Calculations on an O vacancy near the interface of HfO2/SiO2 on Si(110) (0.6 Å into the amorphous SiO2 from interface 2, the first interface of SiO2 with HfO2, at a site bonded to 2 Hf + 1 Si) with DFT-HSE06 (remark: one site in one model; shallow levels aren't counted) yield a stable defect charge at EF − EV = 0, with EV that of Si of 2 e and a defect charge state with the Fermi level at the Si conduction band edge of 0.00 e. Calculations on a Si dangling bond (backed by three Si, a centre of the Pb family) near the interface of nitrided SiO2 on Si(110) (0.8 Å into the Si from interface 1) with HISS (remark: one site in one model; shallow levels aren't counted) yield a stable defect charge at EF − EV = 0, with EV that of Si of 1 e and a defect charge state with the Fermi level at the Si conduction band edge of -1 e. With DFT-r2SCAN, we obtain for an O vacancy near the interface of Hf0.5Zr0.5O2 on SiO2 on Si(001) (2.8 Å into the amorphous Hf0.5Zr0.5O2 from interface 3, the second interface of SiO2 with Hf0.5Zr0.5O2, at a site bonded to 1 Hf + 3 Zr) (remark: one site in one model; shallow levels aren't counted; the defect moves or rebonds away from this site; a lower structure may be missing) a stable defect charge at EF − EV = 0, with EV that of Si of 2 e and a defect charge state with the Fermi level at the Si conduction band edge of 0.00 e. With TASK, we obtain for interstitial H near the Si4O5N2/Si(001) interface (0.9 Å into Si from interface 1, 1 N bond(s) at q = +1, 1 Si bond(s) at q = -1) (remark: one site in one model; shallow levels aren't counted; its depth differs with its charge) a stable defect charge at EF − EV = 0, with EV that of Si of 1 e and a defect charge state with the Fermi level at the Si conduction band edge of -1 e. Calculations on interstitial H near the interface of HfO2 on Si(001) (0.9 Å into the Si from interface 1, the upper (001) face of Si against HfO2, bonded to 1 O at charge +1, bonded to 1 Si at charge -1) with HISS (remark: one site in one model; shallow levels aren't counted; its depth differs with its charge) yield a stable defect charge at EF − EV = 0, with EV that of Si of 1 e and a defect charge state with the Fermi level at the Si conduction band edge of -1 e. With HISS, we obtain for vacant N site near the junction of Si3N4 with the (111) surface of Si (at a depth of 4.2 Å in amorphous Si3N4 from interface 2, 3-fold coordinated by Si) (remark: one site in one model; shallow levels aren't counted; includes a wider rearrangement of the stack) a stable defect charge at EF − EV = 0, with EV that of Si of 1 e and a defect charge state with the Fermi level at the Si conduction band edge of 0.00 e.